Simulation summary

the aqueous complexation reaction [TiCl$_{3}$(H$_{2}$O)$_{3}$]⁺ + Cl⁻ = [TiCl$_{4}$(H$_{2}$O)$_{2}$]⁰ + H$_{2}$O was studied in ωB97M-V/SMD//B3LYP-D4 with 12 explicit outer waters plus a DLPNO-CCSD(T) correction found without them (remark: the same calculation in ωB97M-V/SMD missed its lab check; the method's mean absolute error on like measurements is 2.3 log units), where its log10 K$_{assoc}$ at T = 25 °C equals -0.2.

the reaction Al(CH3)Br2* → AlBr2* + CH3* on Al/Sc-terminated Al3Sc(111) was studied in r²SCAN+rVV10//rev-vdW-DF2 (remark: the same calculation in rev-vdW-DF2 missed its lab check), where its activation energy (E$_{a}$) relative to the adsorbed reactant state equals 0.85 eV and its E$_{a}$,app (from the gas-phase reactant) equals -1.12 eV.

Within r²SCAN+rVV10//rev-vdW-DF2, the reaction Al(CH2CHCH2)(C2H5)* → Al(CH2CHCH2)* + C2H5* on Al/Co-terminated CoAl(110) (remark: this method puts whole depositions too far uphill; the slab's lower magnetic state isn't used) is found to have a reaction energy with each species adsorbed separately of 0.00 eV.

Within r²SCAN+rVV10//rev-vdW-DF2, the reaction CH3CH* → CH2CH* + H* on Al/Ni-terminated NiAl(110) (remark: the same calculation in rev-vdW-DF2 missed its lab check) is found to have an activation energy (E$_{a}$) relative to the adsorbed reactant state of 0.52 eV.

a short-circuited Nb(110)/wurtzite AlN(0001)/Nb(110) capacitor (8 cation monolayers, single-domain state, abrupt contacts to body-centred cubic Nb strained onto the film) was studied in PBEsol on r²SCAN+rVV10 geometries (remark: the same calculation in r2SCAN+rVV10 missed its lab check; includes any change in the interface's bonding), where its change in the interfacial barrier E$_{C}$ − E$_{F}$ on ferroelectric switching (P away from minus toward the electrode) equals -0.46 eV.

Within B2GP-PLYP-D3(BJ)//ωB97X-D3(BJ), the gas-phase dissociative electron attachment e⁻ + FeO2 → FeO + O⁻ (remark: not checked against measurements; a ground state's spin is unsure) is found to have an E$_{th}$ (thermochemical, 0 K) of 2.89 eV.

Within r²SCAN+rVV10, polar orthorhombic (Pca21) HfO$_{2}$ with Ca on 3.12% of the cation sites and compensating vacancies on 1.56% of the O sites ((001) film, in-plane biaxial strain 0%, a single quasi-random Hf$_{31}$CaO$_{63}$ configuration) is found to have an ECN of Ca of 5.9, a mean bond length of calcium atoms of 2.292 Å, an ECN of Hf of 6.7, a mean bond length of hafnium atoms of 2.128 Å, an ECN of O of 3.4 and a mean bond length of oxygen atoms of 2.130 Å.

the gas-phase reaction AlMe2Cl(SMe2) → AlMe2Cl + Me2S was studied in ωB97M-V//PBE0-D3(BJ) (remark: this method missed its lab check), where its bond-breaking enthalpy at 298 K equals 87.2 kJ/mol, its ΔG$_{rxn}$ at 298 K and 1 bar equals 37 kJ/mol, its ΔG$_{rxn}$ at 500 K and 1 bar equals 3 kJ/mol and its ΔG$_{rxn}$ at 700 K and 1 bar equals -30 kJ/mol.

gaseous TiCl3 (name: titanium trichloride) was studied in CCSD(T)//ωB97X-D3(BJ) (remark: a large triples correction), where its VIE equals 9.10 eV.

SiI$_{3}$CH$_{3}$* dissociation to CH$_{3}$* + SiI$_{3}$* on Si-terminated MoSi$_{2}$(112) (tetragonal phase) was studied in harmonic transition-state theory on r²SCAN+rVV10//rev-vdW-DF2 (remark: the same calculation in rev-vdW-DF2 missed its lab check on barriers; the surface itself rearranges; only an estimate, as no saddle converged; further bonds break past the saddle), where its base-10 logarithm of the forward reaction rate constant in s⁻¹ at 200 °C equals 9.2, its base-10 logarithm of the forward reaction rate constant in s⁻¹ at 300 °C equals 9.9, its base-10 logarithm of the forward reaction rate constant in s⁻¹ at 400 °C equals 10.4, its lg(k$_{rev}$/s⁻¹) at 300 °C, site-normalised, unit coverages equals -2.1 and its log10 of the reactive uptake coefficient per gas-surface collision at T = 300 °C equals -1.0.

Within r²SCAN+rVV10 with HSE06 band edges, interstitial Mg in gallium antimonide (GaSb) (chemical potentials referenced to the elemental phases) (remark: an unsure finite-size correction; a lower state may be missing; not checked against measurements) is found to have a defect formation enthalpy with the Fermi energy at midgap of 1.09 eV and an equilibrium charge state for a mid-gap Fermi level of 2 e.

antipolar orthorhombic ZrO$_{2}$ (space group Pbca) in which lanthanum and germanium substitute for 6.25% and 3.12% of the cations, respectively, and 1.56% of the oxygen sites are left empty to compensate (fully relaxed, single Zr$_{29}$La$_{2}$GeO$_{63}$ SQS) was studied in r²SCAN+rVV10 (remark: not checked against measurements), where its shortest pseudocubic lattice parameter equals 5.061 Å, its intermediate pseudocubic lattice parameter equals 5.116 Å and its longest pseudocubic lattice constant equals 5.267 Å.

Within r²SCAN+rVV10, single-atom Ca on a free-standing graphene monolayer with a C divacancy (at its adsorption site) is found to have a q$_{Bader}$(Ca) of 1.49 e, a Hirshfeld atomic spin moment, Ca of 0.00 μB, a total magnetization of 0 μB and a shortest Ca-C distance of 2.46 Å.

GaMe3 adsorbed on hydroxylated bixbyite Y2O3(111), with 3.1 bridging OH per nm² (adsorbed without dissociation, 0.52/nm²) was studied in ωB97M-V//r²SCAN+rVV10 (remark: not checked against measurements), where its E$_{ad}$ (negative values indicate attraction to the surface) equals -2.01 eV.

Within r²SCAN+rVV10, the reaction O-H* + MoO2Cl2 → O-MoO2Cl* + HCl at a full inhibitor layer of 1,3-diisopropylimidazol-2-ylidene (bound by IiPr + H* → C9H17N2*; 0.7 per nm²) on amorphous SiO2 with 4.1 OH per nm² (1.45 nm² cell) (remark: not checked against measurements; from a constrained structure, not a true saddle; one patch of a glass that a learned potential made; the slab has a lower form) is found to have a transition-state energy relative to the separated reactants of -0.70 eV and an E$_{a}$ from the adsorbed state of 0.94 eV.

The reaction Ge-H* + Hf(NMe2)4 → Ge-Hf(NMe2)3* + HNMe2 (Hf(NMe2)4 = tetrakis(dimethylamido)hafnium) on dimerized (100) face of Si$_{0.5}$Ge$_{0.5}$ (2×1 reconstruction, every dimer atom singly H-terminated) (1.22 nm² supercell) was studied in optB88-vdW//r²SCAN+rVV10 (remark: not checked against measurements; one random arrangement of the alloy), where its reaction energy to the adsorbed products, relative to the separated reactants equals -1.22 eV, its reaction energy to the fully separated products, referenced to the separated reactants equals -0.49 eV, its ΔE$_{rxn}$ (separated reactants → separated products, surface annealed) equals -0.59 eV and its E$_{des}$ of the gaseous product equals 0.73 eV.